Computed values

Compound & Case & Functional & Result \\
\hline
gaseous AsO2I⁻ & doublet, anion of: iododioxoarsenic & ωB97X-D3(BJ) & As-O distance (center to ligand) 1.644 Å; As-I distance 2.712 Å; I-As-O angle 107 degrees; O-As-O angle 121 degrees \\
gaseous As(OEt)3⁺ & doublet, cation of: triethoxyarsine & ωB97X-D3(BJ) & As-O distance (center to ligand) 1.713 Å; O-As-O angle 106 degrees \\
gaseous AsO2 & name: arsenic dioxide & ωB97X-D3(BJ) & As-O distance (center to ligand) 1.622 Å; O-As-O angle 126 degrees \\